Calculated properties

At the HISS level, Nb_Mo (site 1 of 4) in hexagonal Mo₃RuN₄ (No. 187) (dopant: Nb, 16.7%) (remark: doubtful: a reported test of magnetic order or of stability may not show what is said of it) shows a mean density of states in a window of roughly ±0.4 eV centred on EF of 0.322 states/eV per atom.
According to PBEsol, Zr_Sr in hexagonal SrPd₂Ga₃ (No. 191) (dopant: Zr, 16.7%) has a mean density of states in a window of roughly ±0.4 eV centred on EF of 0.466 states/eV per atom.